DFT results

Within r2SCAN molecular dynamics, the recoil ejection of HfCl from the surface of monoclinic-phase HfO2 (-111), bare, then loaded with HCl at 3.1 per square nanometre (kick along the outward normal to the group HfCl as a whole, which has 5 Hf-O bonds to the surface and whose Hf lies 2.47 Å below the highest atom, 1.31 nm² cell at 0 K, one trajectory after a recoil of 25.35 eV) is found to have a rise in potential energy 11.8 fs into the simulation of 1.57 eV, a rise in potential energy 22.3 fs into the simulation of 3.44 eV, a rise in potential energy 34.3 fs into the simulation of 5.59 eV, a rise in potential energy 47.8 fs into the simulation of 8.52 eV, a rise in potential energy 62.8 fs into the simulation of 9.94 eV and a rise in potential energy 80.8 fs into the simulation of 12.39 eV.
One impact of a neutral 25 eV Ar atom on HF-dosed α-quartz SiO2(0001) (9.7 geminal silanols nm⁻², 5.6 HF nm⁻²) (incident along the normal, aimed at a point 0.1 Å from the highest Si atom, on a line that passes 0.63 Å from O 3.1 Å above the top and 0.63 Å from H 2.6 Å above the top, slab at 0 K, depths below the host's highest atom, negative above it) was studied in r2SCAN molecular dynamics (remark: the total energy wasn't well conserved; one trajectory, not a mean), where its rise in potential energy 1.2 fs into the simulation equals 0.00 eV, its rise in potential energy 7.1 fs into the simulation equals 0.17 eV, its rise in potential energy 13 fs into the simulation equals 1.68 eV, its rise in potential energy 20.4 fs into the simulation equals 7.01 eV, its rise in potential energy 30.3 fs into the simulation equals 5.12 eV and its rise in potential energy 41.2 fs into the simulation equals 8.28 eV.
Within r2SCAN molecular dynamics, the recoil ejection of SiH from the surface of initially bare Si(111), with adatoms and rest atoms (2×2), then modified (added H: 1.3 per nm²) (kick along the outward normal to the group SiH as a whole, which has 3 Si-Si bonds to the surface and whose Si lies 1.49 Å below the highest atom, 1.54 nm² cell at 0 K, one trajectory after a recoil of 9.114 eV) is found to have a rise in potential energy 96.69 fs into the simulation of 8.15 eV.
Within r2SCAN molecular dynamics, one impact of a neutral 75 eV Ar atom on bare Mo(110) (incident along the normal, aimed at a point 0.1 Å from the middle of the widest gap between the top atoms, on a line that passes 1.56 Å from Mo at the top and 1.72 Å from Mo at the top, slab at 0 K, depths below the host's highest atom, negative above it) (remark: one trajectory, not a mean) is found to have a rise in potential energy 0.7 fs into the simulation of -0.03 eV, a rise in potential energy 4.1 fs into the simulation of 0.04 eV, a rise in potential energy 7.5 fs into the simulation of 0.40 eV, a rise in potential energy 10.9 fs into the simulation of 1.59 eV, a rise in potential energy 14.4 fs into the simulation of 5.51 eV and a rise in potential energy 18.1 fs into the simulation of 16.07 eV.
One impact of a neutral 25 eV Ar atom on initially bare TiN(100), after 5.6 exchanges per nm² of N for O (incident along the normal, aimed at a point 0.1 Å from the highest Ti atom, on a line that passes 0.10 Å from Ti 0.2 Å below the top and 1.94 Å from N at the top, slab at 0 K, depths below the host's highest atom, negative above it) was studied in r2SCAN molecular dynamics (remark: one trajectory, not a mean), where its rise in potential energy 1.2 fs into the simulation equals -0.03 eV, its rise in potential energy 7.1 fs into the simulation equals -0.05 eV, its rise in potential energy 13 fs into the simulation equals -0.02 eV, its rise in potential energy 18.9 fs into the simulation equals 0.66 eV, its rise in potential energy 24.9 fs into the simulation equals 7.40 eV and its rise in potential energy 28.7 fs into the simulation equals 15.48 eV.